First-principles data

DFT (r2SCAN) gives an In atom (bonded to 6 O; 3.14 Å from the defect) at interstitial H (charge -1; as a hydroxyl; nearest metals In at 2.4 Å, In at 2.5 Å, In at 2.6 Å, In at 2.9 Å and In at 3.1 Å) in amorphous In-Ga-Zn oxide (In:Ga:Zn = 10:1:1) (remark: not checked against measurements; a learned potential made the glass; it may ionize in a larger cell; metals trap two of the electrons, and in HSE06 such forms are almost never as stable as charge +1; without the cell's charged background, about 0.2 eV higher per unit of positive charge; with the core hole its sign may differ) an initial-state contribution to the In 1s binding energy shift from the average over In atoms in the defect-free film of -0.33 eV and an initial-state contribution to the In 1s binding energy shift, referenced to the same atom with no defect present of -0.19 eV.
ωB97M-V/SMD//B3LYP-D4 predicts that the third transition state in the aqueous cleavage of the Si-N bond of Si(NH2)3-NH2 (a cluster model of silicon nitride) by OH⁻ with N(CH3)4⁺ (3 further explicit waters, etchant at 1 mol/L, its parts already together, associative path; at this point: Si-N breaks) has a WBI(Si–N_leaving) of 0.22, a q_IAO(central Si) of 1.74 e and a leaving-nitrogen IAO charge of -0.80 e.
ωB97X-D3(BJ) predicts that gaseous SnH3(NHMe) (name: trihydrido(methylamido)tin) has a charge on the Sn atom from Hirshfeld population analysis (HPA) of 0.45 e, a minimum Hirshfeld atomic charge among terminal H atoms on the central Sn of -0.10 e, a most positive Hirshfeld partial charge on a single terminal H at the Sn centre of -0.09 e and a Hirshfeld charge on the methylamido ligand of -0.18 e.
a collision-limit estimate on ωB97M(2)//PBE0-D3(BJ) predicts that the gas-phase reaction LaCp2(OiPr) → LaCp2 + OiPr (remark: not checked against measurements) has an upper bound on log10(k∞/s⁻¹) at 200 °C of -35.1, an upper bound on log10(k∞/s⁻¹) at 300 °C of -25.8 and an upper bound on log10(k∞/s⁻¹) at 400 °C of -19.3.
HSE06+rVV10 on r²SCAN+rVV10 geometries predicts that one Ti atom on free-standing graphene with a divacancy whose 4 rim atoms are replaced by O (remark: not checked against measurements; leaving the opening costs more) has a ΔE‡ for passage through the sheet, relative to the landing site of 0.32 eV.
HSE06 on r²SCAN geometries predicts that a Zn atom (neighbours O at 1.95, 1.97, 2.11 and 2.14 Å; nearest metal Zn at 2.74 Å; 2.6 Å from the defect) at an O vacancy (charge +1; the missing O was bonded to 1 Ga and 2 Zn; nearest metals Zn at 1.8 Å, Zn at 2.6 Å, Ga at 3.5 Å, Zn at 3.6 Å and Zn at 3.6 Å) in amorphous form of InGaZnO4 (remark: not checked against measurements; a learned potential made the glass; it may ionize in a larger cell; the isotropic part lacks core polarization; this form is never the stable one in HSE06) has a ⁶⁷Zn Fermi contact coupling constant of 93.0 MHz, a smallest-magnitude principal value of the ⁶⁷Zn hyperfine tensor of 84.0 MHz, a principal ⁶⁷Zn hyperfine coupling constant of intermediate magnitude of 91.0 MHz and a zinc-67 principal hyperfine parameter A of largest magnitude of 105 MHz.
r²SCAN+rVV10 gives a free-standing (110) film of 8 cation layers cut from monoclinic (P21/c) ZrO2 (with 1 × (3 O replaced by 2 N) on each face per 39 Å² cell) (remark: not checked against measurements) a specific surface energy (mean of both faces, relative to the crystal and free NH3 and H2O at 0 K) of 3.79 J m⁻², an E − E_ref (ref.: bulk monoclinic P21/c with isolated NH3 and H2O at 0 K) of 1140.3 meV per cation, a ΔE_rxn for the bare film reacting with NH3 to release H2O, per 3 O exchanged for 2 N (negative = exothermic) of 5.006 eV, a magnitude of the vacuum potential step across the slab of 0.01 eV and an ionization energy shift with respect to the bare film (referenced to the bulk band edge, average of both faces) of -0.19 eV.
HSE06 ΔSCF predicts that an Al atom (bonded to 1 F at 1.73 Å and 3 O at 1.74 to 1.75 Å; bonded to the added F; 3.7 Å into the amorphous Al2O3 from the interface) at an O vacancy with added F (charge +1; 2.3 Å into the amorphous Al2O3 from the interface) in a stack of amorphous Al2O3 on an amorphous InGaZnO4 substrate (remark: atoms' shifts narrowly missed their lab check; one small model of the interface; the frozen core made Al's shifts 12% off in test molecules) has an Al 2p chemical shift relative to the same atom in the absence of the defect of 0.71 eV.
rev-vdW-DF2 gives surface-bound CHNH2 on silicon-terminated NbSi2(10-12) (remark: the surface itself rearranges) a Bader charge on the adsorbate (net) of -0.97 e, an adsorption-induced work function change at a coverage of one adsorbate per 1.53 nm² of -0.41 eV and a highest unscaled harmonic adsorbate frequency ω_max of 3423 cm^-1.
HSE06+D3(BJ) predicts that an O vacancy in the near-interface region of amorphous HfO2 on a single WS2 layer (molecular O2 reference state, Fermi level at Ev of the WS2 monolayer, site bonded to 4 Hf lying 5.2 Å into amorphous HfO2 from interface 1) (remark: one site in one model; not checked against measurements) has a formation energy, charge state +1 of 4.05 eV and a formation energy, charge state 0 of 6.20 eV.
hybrid DFT (HSE06) predicts that C at the O position complexed with Ti at the Ga position (C_O–Ti_Ga) in beta-gallium(III) oxide (lowest-energy configuration for each charge state) (remark: the pair may not be bound; not checked against measurements) has a lowest diagonal component of the elastic dipole tensor in its principal axes, for charge state +3 and a Fermi level at the valence band edge (positive if it swells the crystal) of 0.4 eV, a P2 (principal elastic dipole components ordered P1 ≤ P2 ≤ P3, positive = expansive), q = +3, EF = E_VBM of 12.4 eV and a P1 in the +3 charge state for EF = Ev (elastic dipole principal values ordered P1 ≥ P2 ≥ P3, positive for dilatation of the crystal) of 19.7 eV.
HSE06-D3//r²SCAN+rVV10 gives Hf(NMe2)4 adsorbed on a free monolayer of MoS2 (undissociated, 0.72 molecules/nm²) (remark: not checked against measurements) an E_slab+ads − E_slab − E_ads,free of -1.08 eV.
r²SCAN ΔSCF predicts that an O atom (bonded to 4 Hf at 2.12 to 2.40 Å; 2.2 Å from the defect's centre; 4.0 Å into the monoclinic HfO2(010) from the electrode's outer plane) at an O vacancy (1.9 Å into the monoclinic HfO2(010) from the electrode's outer plane) in a stack of metal-insulator-metal stack (monoclinic HfO2(010), Mo(110) electrodes, O excess of 5.6 atoms/nm²) (remark: atoms' shifts narrowly missed their lab check; one small model of the interface; the shift's zero is unsure by a few tenths of an eV) has an O 1s core-level binding-energy shift ΔEB from the mean peak position 3 to 5.5 Å from the metal in monoclinic HfO2(010) with the defect absent of 0.25 eV.
r²SCAN+rVV10//rev-vdW-DF2 gives SiCl3N(CH3)2* dissociation to SiCl2N(CH3)2* and Cl* on C54-phase TiSi2(131) with mixed Si/Ti termination (indexed with a < b < c) (remark: the same calculation in rev-vdW-DF2 missed its lab check) a reaction barrier measured from the adsorbed reactant of 0.22 eV and a transition-state energy referenced to the vapor-phase reactant of -1.05 eV.
transition-state theory on ωB97M(2)//PBE0-D3(BJ) predicts that the gas-phase reaction CoHBr → Co + HBr (remark: not checked against measurements) has a log10[k∞(200 °C)/s⁻¹] of -12.6, a log10[k∞(300 °C)/s⁻¹] of -8.1 and a log10[k∞(400 °C)/s⁻¹] of -5.0.
PBEsol ΔSCF on HSE06 geometries gives a Hf atom (bonded to 5 O at 1.89 to 2.17 Å; 2.8 Å into the amorphous Hf0.5Zr0.5O2 from the SiO2/Hf0.5Zr0.5O2 interface nearest the channel's lower face) in a stack of Hf0.5Zr0.5O2 on Si(001) with an interfacial SiO2 layer (remark: atoms' shifts narrowly missed their lab check; one small model of the interface; a final state kept from drawing electrons into an empty level; the frozen core made Hf's shifts 21% too large in test molecules) a hafnium 4f binding energy minus its average over the interior of the amorphous Hf0.5Zr0.5O2 layer of 0.02 eV, an initial-state contribution to the Hf 4f core-level shift relative to the mean line inside the amorphous Hf0.5Zr0.5O2 of -0.12 eV and a core-hole screening contribution to the Hf 4f shift with respect to the average line in the interior of the amorphous Hf0.5Zr0.5O2 of 0.14 eV.